{"compound": "hafnium oxide HfO2", "space_group": "#29", "system": "(100) surface, slab thickness = 10.4 Å", "method": "PW91", "electron affinity (EA) [eV]": 3.02, "measured": "HfO2 (phase not stated): electron affinity = 2.5 eV"}
{"compound": "hafnium titanium nitride HfTi2N3", "space_group": "#164", "system": "O-for-N substitution (site 1 of 4), 16.7% O substitution", "method": "GGA-PBE", "a [Å]": 3.076, "c-axis length [Å]": 15.20, "⟨dNN⟩ (dopant site, 6-fold coordination) [Å]": 2.281, "change in average atomic volume [%]": 0.596}
{"compound": "half-Heusler TaRuSb", "method": "HSE", "calculated largest Eg near the Fermi energy [eV]": 1.308, "calculated HOMO-LUMO gap [eV]": 1.308}
{"compound": "Ti4Co4SbAs3", "space_group": "#215", "method": "MACE-MPA-0+D3(BJ) (machine-learned potential)", "volume [Å³/atom]": 15.1}
{"compound": "As2S3", "space_group": "P-1", "system": "sheet, 2 layers", "method": "PBE+D2", "VBM depth below vacuum [eV]": 5.52}
{"compound": "lead zirconium titanium oxide Pb2ZrTiO6", "space_group": "#25", "system": "neutral Ti on the Pb site, 30-atom simulation cell, with respect to the elemental phases", "method": "MACE-MPA-0 (machine-learned potential)", "remark": "doubtful: it relaxed to a cell whose proportions differ from the given one's by over 8%", "ΔEf [eV]": -1.98}
{"compound": "thorium nickel germanide ThNi2Ge2", "space_group": "#139", "system": "Ga-for-Ge substitution, at a (001) biaxial strain of +0.75% (ordered structure's axes), site fraction 1/10", "method": "GGA-PBEsol", "substitution energy [eV]": 0.43}
{"compound": "(110) zinc blende GaSb surface", "space_group": "#216", "system": "slab thickness = 11.0 Å", "method": "GGA-PBE", "electron affinity (EA) [eV]": 4.06, "measured": "electron affinity = 4.06 eV (single crystal, (110) face, photoelectric threshold minus gap)"}